Simulation summary

When ScGa5N6 (R3, #146) is calculated with GGA-PBEsol, the lowest optical phonon frequency at Γ (imaginary shown as negative) is 137.9 1/cm, the ⟨ε∞⟩ is 6.137, the static refractive index n(0) averaged over directions is 2.477 and the refractive index difference ne − no is 0.048.
We ran PET-OMat-S (machine-learned potential) on TaLi2Te2 (P-4m2, #115) (remark: doubtful: it relaxed to a cell whose proportions differ from the given one's by over 8%) and found that its lowest optical phonon frequency at Γ (imaginary shown as negative) is 60.25 1/cm.
When BaMg2P2 (P-3m1) (-1.2% biaxial strain in the (10-10) plane) is calculated with GGA-PBE, the lowest optical phonon frequency at Γ (imaginary shown as negative) is 103.7 1/cm.
We ran PBE+D3(BJ) on α-tin monoxide (P4/nmm, #129) ((001) biaxial strain, ε = +1.5%) and found that its lowest optical phonon frequency at Γ (imaginary shown as negative) is 108.0 1/cm.
When Al2Rb2SO3 (R-3m, #166) is calculated with SevenNet-0 (machine-learned potential), the lowest optical phonon frequency at Γ (imaginary shown as negative) is -113.6 1/cm.
When MnK2PI (Ima2, #46) is calculated with MACE-MPA-0 (machine-learned potential) (remark: not the ground state), the lowest optical phonon frequency at Γ (imaginary shown as negative) is 36.47 1/cm.
We ran GGA-PBEsol on strontium stannate (SrSnO3) (I4/mcm, #140) (fixed SrTiO3 cell) and found that its lowest optical phonon frequency at Γ (imaginary shown as negative) is -113.6 1/cm, its ⟨ε∞⟩ is 4.061, its static refractive index n(0) averaged over directions is 2.015 and its refractive index difference ne − no is 0.027.
When aluminum oxide (Al2O3) (Pnnm, #58) (at a pressure of 4 GPa) is calculated with GGA-PBE, the lowest optical phonon frequency at Γ (imaginary shown as negative) is 50.89 1/cm, the ⟨ε∞⟩ is 2.688 and the static refractive index n(0) averaged over directions is 1.640. Measurements on Al2O3 (phase not stated) at ambient pressure find an electronic permittivity of 3.1. Measurements on Al2O3 (sapphire, R-3c) at ambient pressure find a refractive index of 1.762 (mean index).
When MgZnSe2 (P63mc) (+1.2% biaxial strain in the (0001) plane) is calculated with GGA-PBE, the lowest optical phonon frequency at Γ (imaginary shown as negative) is 34.01 1/cm.
When titanium dioxide-II (Pbcn, #60) (ε_[001] = -1%, uniaxial) is calculated with rigid-ion Morse (force field), the lowest optical phonon frequency at Γ (imaginary shown as negative) is 219.0 1/cm.
When Sc4YN5 (I4/m, #87) is calculated with PET-OMat-S (machine-learned potential), the lowest optical phonon frequency at Γ (imaginary shown as negative) is 188.0 1/cm.
We ran GGA-PBE on hcp Ir (P63/mmc) and found that its lowest optical phonon frequency at Γ (imaginary shown as negative) is 119.5 1/cm.
We ran optB88-vdW on hexagonal-diamond Ge (P63/mmc) and found that its lowest optical phonon frequency at Γ (imaginary shown as negative) is 49.73 1/cm.
When HfNb (C2/m) is calculated with MACE-MPA-0 (machine-learned potential), the lowest optical phonon frequency at Γ (imaginary shown as negative) is 66.85 1/cm.
We ran r²SCAN on ScAgO2 (P3m1, #156) and found that its lowest optical phonon frequency at Γ (imaginary shown as negative) is 44.30 1/cm.
When a freestanding sheet of ZrHf2S2Se4 (uniaxial strain εyy = +1.5%, y in-plane and ⊥ shortest lattice vector) is calculated with GGA-PBEsol, the lowest optical phonon frequency at Γ (imaginary shown as negative) is 49.99 1/cm.
We ran PET-OMat-S (machine-learned potential) on Ni2LaGe2 (I4/mmm, #139) (ε_[001] = +0.5%, uniaxial) and found that its lowest optical phonon frequency at Γ (imaginary shown as negative) is 56.25 1/cm.
When PtZrPb3O7 (I4mm, #107) is calculated with SevenNet-0 (machine-learned potential), the lowest optical phonon frequency at Γ (imaginary shown as negative) is -129.8 1/cm.
When Al2BiLaO6 (I-42m, #121) is calculated with MACE-MPA-0 (machine-learned potential), the lowest optical phonon frequency at Γ (imaginary shown as negative) is -120.3 1/cm.
We ran SevenNet-0 (machine-learned potential) on Zr4Hf2CO5 (P3m1, #156) and found that its lowest optical phonon frequency at Γ (imaginary shown as negative) is -29.28 1/cm.
We ran SevenNet-l3i5 (machine-learned potential) on ZrTiS3O (Amm2, #38) and found that its lowest optical phonon frequency at Γ (imaginary shown as negative) is -61.92 1/cm.
When KNbO3 (P4mm) (-0.8% biaxial strain in the (001) plane) is calculated with GGA-PBE (remark: doubtful), the lowest optical phonon frequency at Γ (imaginary shown as negative) is 22.34 1/cm.
We ran PBE+D3(BJ) on ice VIII (H2O) (I41/amd) (-0.5% biaxial strain in the (001) plane) and found that its lowest optical phonon frequency at Γ (imaginary shown as negative) is 195.6 1/cm and its ⟨ε∞⟩ is 2.457. Measurements on unstrained H2O (ice, P63/mmc) find an electronic permittivity of 1.72 (optical value).
We ran AM05 on AlBaSi (P-6m2, #187) (-1.5% equibiaxial strain in (0001), other strain components zero) and found that its lowest optical phonon frequency at Γ (imaginary shown as negative) is 112.7 1/cm.
We ran SevenNet-l3i5 (machine-learned potential) on Pb2AsTaS6 (C2/m) and found that its lowest optical phonon frequency at Γ (imaginary shown as negative) is -123.9 1/cm.
We ran GFN1-xTB (tight binding) on MoSSe (P63mc) (+0.8% biaxial strain in the (0001) plane) (remark: doubtful: it relaxed to a cell whose proportions differ from the given one's by over 8%) and found that its lowest optical phonon frequency at Γ (imaginary shown as negative) is 17.40 1/cm.
We ran GGA-PBE on In4As3P (P-43m, #215) ((001) biaxial strain, ε = +1.6%) (remark: doubtful: differences from other cells or methods may come from unequal k-meshes, smearings or other settings) and found that its lowest optical phonon frequency at Γ (imaginary shown as negative) is 51.76 1/cm.
We ran GFN1-xTB (tight binding) on silicon (Si) (C2/m, #12) (ε_[100] = +2.4%, uniaxial) and found that its lowest optical phonon frequency at Γ (imaginary shown as negative) is 89.99 1/cm.
When CdSnN2 (R3m) is calculated with LDA, the lowest optical phonon frequency at Γ (imaginary shown as negative) is 67.75 1/cm.
When half-Heusler NiTiSi is calculated with PET-OMat-S (machine-learned potential), the lowest optical phonon frequency at Γ (imaginary shown as negative) is 292.7 1/cm.
When Pb2SSe (P4/mmm, #123) (under uniaxial strain of +2% in the [001] direction, other dimensions fixed) is calculated with GGA-PBEsol, the lowest optical phonon frequency at Γ (imaginary shown as negative) is -50.42 1/cm.
We ran PBE+D3(BJ) on Ge2S3Se (P3m1, #156) and found that its lowest optical phonon frequency at Γ (imaginary shown as negative) is 31.95 1/cm.